DFT results

| Formula | Case | Functional | Remark | Result |
|---|---|---|---|---|
| α-cristobalite SiO2(101) with 4.9 single silanols per nm² | recoil ejection of Si(OH) from the surface, kick along the outward normal to the group Si(OH) as a whole, which has 3 Si-O bonds to the surface and whose Si lies 1.59 Å below the highest atom, 1.63 nm² cell at 0 K, one trajectory after a recoil of 25.19 eV | r2SCAN molecular dynamics | - | rise in potential energy 5.23 fs into the simulation 2.91 eV; rise in potential energy 10.66 fs into the simulation 7.66 eV; rise in potential energy 17.54 fs into the simulation 12.04 eV; rise in potential energy 25.41 fs into the simulation 14.79 eV; rise in potential energy 34.8 fs into the simulation 16.83 eV; rise in potential energy 45.87 fs into the simulation 17.91 eV |
| bare (100) face of W | one impact of a neutral 15 eV He atom, normal impact, in-plane distance from the aim point 1.87 Å for outermost-layer W and 0.60 Å for W at depth 1.5 Å, sample at 0 K, depths referenced to the topmost host atom, negative outward | r2SCAN molecular dynamics | one trajectory, not a mean | rise in potential energy 0.5 fs into the simulation 0.07 eV; rise in potential energy 2.9 fs into the simulation 0.25 eV; rise in potential energy 5.4 fs into the simulation 0.68 eV; rise in potential energy 7.9 fs into the simulation 1.58 eV; rise in potential energy 10.5 fs into the simulation 3.21 eV; rise in potential energy 13.4 fs into the simulation 6.63 eV |
| p(2×2)-reconstructed clean Si(100) with buckled dimers | one impact of a neutral 5 eV F atom, normal impact, in-plane distance from the aim point 1.79 Å for outermost-layer Si and 0.84 Å for Si at depth 1.4 Å, sample at 0 K, depths referenced to the topmost host atom, negative outward | r2SCAN molecular dynamics | the total energy wasn't well conserved; one trajectory, not a mean | rise in potential energy 39.1 fs into the simulation -1.61 eV; rise in potential energy 48.7 fs into the simulation -1.44 eV; rise in potential energy 71.9 fs into the simulation 0.48 eV; rise in potential energy 105.4 fs into the simulation 2.61 eV; rise in potential energy 171.1 fs into the simulation 2.14 eV; rise in potential energy 243.1 fs into the simulation 1.92 eV |
| bare (111) face of Pt | one impact of a neutral 14.3 eV Xe atom, θi = 45° from the normal, impact parameters b1 = 1.08 Å and b2 = 1.87 Å (both top-layer Pt), Ts = 0 K, depth = 0 at the topmost host atom, negative above | r2SCAN molecular dynamics | one trajectory, not a mean | rise in potential energy 90.7 fs into the simulation 6.01 eV; rise in potential energy 94.8 fs into the simulation 6.10 eV; rise in potential energy 133.6 fs into the simulation 3.90 eV; rise in potential energy 173.5 fs into the simulation 3.82 eV; rise in potential energy 232.6 fs into the simulation 4.15 eV; rise in potential energy 272.2 fs into the simulation 3.69 eV |
| HfO2(-111) (monoclinic, clean surface) | one impact of a neutral 15 eV Ar atom, incident along the normal, aimed at a point 0.1 Å from the middle of the widest gap between the top atoms, on a line that passes 0.30 Å from O 2.0 Å below the top and 1.78 Å from Hf 1.5 Å below the top, slab at 0 K, depths below the host's highest atom, negative above it | r2SCAN molecular dynamics | one trajectory, not a mean | rise in potential energy 156.6 fs into the simulation 3.96 eV |
| Ge(110), with one H on each top Ge atom | recoil ejection of GeH from the surface, kick along the outward normal to the group GeH as a whole, which has 3 Ge-Ge bonds to the surface and whose Ge lies 1.26 Å below the highest atom, 1.36 nm² cell at 0 K, one trajectory after a recoil of 8.827 eV | r2SCAN molecular dynamics | - | rise in potential energy 123.99 fs into the simulation 6.99 eV; rise in potential energy 164.19 fs into the simulation 6.96 eV |
| bare (111) face of Cu | one impact of a neutral 25 eV Cl atom, incidence: normal, impact parameters: 0.71 Å and 1.90 Å (two first-layer Cu atoms), slab temperature: 0 K, depth origin: topmost host atom, positive downward | r2SCAN molecular dynamics | one trajectory, not a mean | rise in potential energy 176.8 fs into the simulation 9.59 eV |
| bare Si0.5Ge0.5(100), with buckled dimers (p(2×2)) | one impact of a neutral 25 eV Ar atom, incident along the normal, aimed at a point 0.1 Å from the highest Si atom, on a line that passes 0.10 Å from Si 0.9 Å below the top and 1.97 Å from Ge 3.1 Å below the top, slab at 0 K, depths below the host's highest atom, negative above it | r2SCAN molecular dynamics | one trajectory, not a mean | rise in potential energy 46.7 fs into the simulation 12.02 eV; rise in potential energy 70 fs into the simulation 8.60 eV; rise in potential energy 113.6 fs into the simulation 13.81 eV; rise in potential energy 155.6 fs into the simulation 16.70 eV; rise in potential energy 197.6 fs into the simulation 15.19 eV; rise in potential energy 233.6 fs into the simulation 13.65 eV |